Simulation summary

Task: estimate the r2SCAN meta-GGA result for a two-dimensional (2D) nanosheet of KI.
Answer: computed band gap 4.80 eV

Task: estimate the DFT (PBEsol) result for CuAl₂ (No. 139) (-1% uniaxial strain along [100]) (remark: doubtful).
Answer: strain energy 0.596 meV atom⁻¹

Task: estimate the DFT (PBEsol) result for Ge2N2O (Cmc21) (-0.5% uniaxial strain along [001]).
Answer: direction-averaged hole mass m_h (harmonic mean) 1.549 m0, strain energy 0.323 meV atom⁻¹ and uniaxial stress σ (positive in tension) -1.073 GPa

Q: What does DFT (PBEsol) give for InGaZnO4 (R3m) (remark: doubtful)?
A: The direction-averaged hole mass m_h (harmonic mean) is 1.048 m0.

Q: What does SevenNet-l3i5+D3(BJ) (machine-learned potential) give for SnCd₂GeO₆ (No. 146)?
A: The lowest ω_opt(Γ) (< 0 if imaginary) is 68.82 cm⁻¹.

Q: What does DFT (PBEsol) give for CrNaO₂ (No. 12) (at 8 GPa)?
A: The magnetization M is 0.00 μ_B/atom.

Q: What does EAM (force field) give for Ni₂CoW (No. 216)?
A: The atomic volume is 12.4 A^3/atom.

Task: estimate the DFT (PBE) result for TlMnNi₂ (No. 225).
Answer: lowest ω_opt(Γ) (< 0 if imaginary) 135.7 cm⁻¹